- Ge2Sb2SeS4 (Cm): MACE-MPA-0 (machine-learned potential) (remark: doubtful: the cell and its end members may not have kept one structure) mixing enthalpy with respect to Cm Ge₂Sb₂Se₅ and Cm Ge₂Sb₂S₅ 4.853 meV/atom
- Ge2 S2 Sb2 Se3 (Cm): DFT (PBE) (remark: doubtful: it includes the strain energy of another functional's geometry) mixing enthalpy with respect to Cm Ge₂Sb₂Se₅ and Cm Ge₂Sb₂S₅ 8.834 meV/atom